DFT results

Compound & Space group & Case & Method & Remark & Result & observed \\
\hline
KBPO4F & Cc & - & DD-r2SCANH & - & calculated maximum gap around the Fermi energy 11.10 eV; calculated energy gap between occupied and unoccupied states 11.10 eV & - \\
D022 WNi3 & - & (100) surface, 8.9 Å film & DFT-PBEsol & - & DOS within ~0.2 eV of EF 0.837 states/eV per atom & - \\
rhombohedral YIn3Te4 & No. 166 & neutral In_i center, 32-atom cell & DFT (r2SCAN) & - & largest host-atom relaxation distance 0.375 angstrom & - \\
AlNbO4 & C2/c & - & SevenNet-0 (machine-learned potential) & - & Voigt–Reuss–Hill shear modulus 92.98 GPa; E_Hill 243.8 GPa; isotropic Poisson ratio (VRH) 0.311; polycrystalline longitudinal sound velocity 8.075 km s⁻¹; S-wave velocity of the polycrystalline material 4.227 km s⁻¹; Debye temperature (elastic) 658.3 K & - \\
monoclinic Mg2CdZnTe4 & No. 8 & - & evGW0@r2SCAN & - & calculated bandgap 2.87 eV & - \\
Cu2SiTe3 & Cm & neutral Si-on-Te antisite (next to 2 Cu and 2 Si), 30-atom cell & DFT (r2SCAN) & - & mean outward relaxation of the nearest neighbours around the defect -0.249 angstrom; largest host-atom relaxation distance 0.262 angstrom & - \\
monoclinic Hf3TiS4Se4 & No. 8 & two-dimensional structure, 1 layer & MVS & - & EA 5.65 eV & - \\
tetragonal YB4 & No. 127 & (101) surface, 3.5 Å film & DFT-PBEsol & - & WF 4.15 eV & YB4 (phase not stated): work function 3.45 eV (1890 K, effective work function, approximate, thermionic emission) \\
tetragonal Y4RuPt3 & No. 123 & (110) surface, 7.3 Å film & optPBE-vdW & - & WF 3.70 eV & - \\
NbWMo & - & (110) film, about 8 Å thick ({10-10} on the underlying hexagonal axes), with Co for the outermost W & DFT-PBEsol & - & calculated bandgap 0.00 eV & - \\
orthorhombic CaMg2Ir & No. 63 & (110) surface, 11.7 Å film & v2-sregTM & doubtful & DOS within ~0.2 eV of EF 0.544 states/eV per atom & - \\
rhombohedral Pd3NiSb8 & No. 148 & (0001) surface, 7.4 Å film & OFR2 & - & WF 4.53 eV & - \\
orthorhombic SnSi2Ge3 & No. 20 & - & GFN1-xTB (tight binding) & - & bulk modulus K 75 GPa & - \\
Pd4Au5 & - & film with its surfaces parallel to the (001) planes, about 12 Å thick ({100} on the underlying cubic axes) & DFT-PBEsol & - & WF 5.28 eV & - \\
tetragonal Mn2Co & No. 141 & (001) surface, 5.2 Å film & DFT-PBEsol & not the ground state; doubtful: the cells may be in different spin or electronic states, so their differences needn't come from the stated change & surface formation energy 3.12 J/m^2 & - \\
orthorhombic Fe2Ni3Al3 & No. 38 & - & DFT-PBEsol & - & total magnetic moment per atom 0.52 μ_B/atom & - \\